Simulation summary

DFT (PBEsol) run on PdPoSn (P2_13, No. 198) finished: magnetization M = 0.0 μ_B/atom
DFT (PBEsol) run on In2MgTl (P4/mmm, No. 123) finished: magnetization M = 0.0 μ_B/atom
DFT (PBEsol) run on AlCl6Cs2Na (Fm-3m, No. 225) finished: magnetization M = 0.0 μ_B/atom
r2SCAN+rVV10 run on Br3K (Pnnm, No. 58) finished: magnetization M = 0.0 μ_B/atom
DFT (PBEsol) run on B2SiTc5 (I4/mcm, No. 140) finished: magnetization M = 0.0 μ_B/atom
DFT (PBEsol) run on Ca3In (Pm-3m, No. 221) finished: magnetization M = 0.0 μ_B/atom
rev-vdW-DF2 run on Cl2NbO (C2, No. 5) finished: magnetization M = 0.0 μ_B/atom
DFT (r2SCAN) run on BaPtAlSi2 (I4mm) finished: magnetization M = 0.0 μ_B/atom
DFT (r2SCAN) run on HgInLi2 (Fm-3m, No. 225) finished: magnetization M = 0.0 μ_B/atom
DFT (r2SCAN) run on Rh2TcW (P4/mmm, No. 123) finished: magnetization M = 0.1 μ_B/atom
DFT-LDA run on MoN4Nb2Ti (P-6m2, No. 187) finished: magnetization M = 0.0 μ_B/atom
DFT (PBEsol) run on Li2P2Pd (I4_1/amd, No. 141) finished: magnetization M = 0.0 μ_B/atom
r2SCAN+rVV10 run on BiCsPd5S2 (Amm2, No. 38) finished: magnetization M = 0.0 μ_B/atom
DFT (r2SCAN) run on As4Ge3Re3 (Im-3m, No. 229) finished: magnetization M = 0.0 μ_B/atom
DFT (r2SCAN) run on Ca2ScAsO6 (C2/m) finished: magnetization M = 0.0 μ_B/atom
r2SCAN+rVV10 run on AgHS (R3m, No. 160) finished: magnetization M = 0.0 μ_B/atom
r2SCAN+D4 run on gamma-glycine (C2H5O2N) finished: magnetization M = 0.0 μ_B/atom
DFT (r2SCAN) run on F6LiRbSi (F-43m, No. 216) finished: magnetization M = 0.0 μ_B/atom
DFT (PBE) run on CaAuIn (F-43m) finished: magnetization M = 0.0 μ_B/atom
DFT (r2SCAN) run on B7Nb4 (P-6m2, No. 187) finished: magnetization M = 0.0 μ_B/atom
DFT (r2SCAN) run on MgN2Nb (P6_3/mmc, No. 194) finished: magnetization M = 0.0 μ_B/atom
r2SCAN+rVV10 run on RhTeCl (C2/m) finished: magnetization M = 0.0 μ_B/atom
DFT (r2SCAN) run on CN3ScTi3 (Pm-3m, No. 221) finished: magnetization M = 0.0 μ_B/atom
rev-vdW-DF2 run on I2SSn2 (R-3m, No. 166) finished: magnetization M = 0.0 μ_B/atom